First-principles data

[MACE-MPA-0 (machine-learned potential)] Pb6SiSe8 (F-43m): polycrystalline longitudinal elastic wave velocity v_l = 1.990 km/s, aggregate shear-wave velocity V_S = 1.133 km/s, θ_D^el = 109.6 K
[DFT-PBEsol] InWSr2O6 (Fm-3m): polycrystalline longitudinal elastic wave velocity v_l = 5.918 km/s, aggregate shear-wave velocity V_S = 2.964 km/s, θ_D^el = 416.6 K
[PET-OMAD-S (machine-learned potential)] TlCu7 (Fm-3m): polycrystalline longitudinal elastic wave velocity v_l = 4.410 km/s, aggregate shear-wave velocity V_S = 2.100 km/s, θ_D^el = 300.4 K
[MACE-MPA-0 (machine-learned potential)] Sc3S4 (I-43d): polycrystalline longitudinal elastic wave velocity v_l = 5.778 km/s, aggregate shear-wave velocity V_S = 2.653 km/s, θ_D^el = 340.5 K